Computed values

| crystal | space group | case | functional | remark | result | measured |
|---|---|---|---|---|---|---|
| Ru2W3Ta2 | R-3m | - | PET-MAD-S 1.6 (machine-learned potential) | - | shear modulus (Hill average) 107.6 GPa; Young's modulus (Hill average) 278.7 GPa; elastic constant C11 379.8 GPa; elastic constant C12 171.6 GPa; elastic constant C13 134.2 GPa; elastic constant C33 395.9 GPa | - |
| MgB2GeN4 | I-42m | - | DFT (PBEsol) | doubtful | hole mass (harmonic mean over directions) 0.675 m_e | - |
| H2HgNCl | Pmma | uniaxial strain ∥ [010]: +0.5% | r2SCAN+rVV10 | - | energy relative to the unstrained cell 0.015 meV/atom; uniaxial stress, positive in tension 0.085 GPa | - |
| tetragonal HfSrO3 | - | +1.5% (110) biaxial strain | LC-ωPBE | - | calculated band gap 11.10 eV | unstrained HfSrO3 (cubic perovskite, Pm-3m): band gap = 6.1 eV |